DFT results

formula	space group	functional	result
Pd6InO8	Fm-3m	r2SCAN	mean Bader basin volume (Pd) 19.7 Å³; mean Bader basin volume (In) 11.4 Å³; mean Bader basin volume (O) 10.3 Å³
La7ReBr12	R-3	r2SCAN+rVV10	mean Bader basin volume (La) 24.0 Å³; mean Bader basin volume (Re) 36.6 Å³; mean Bader basin volume (Br) 41.5 Å³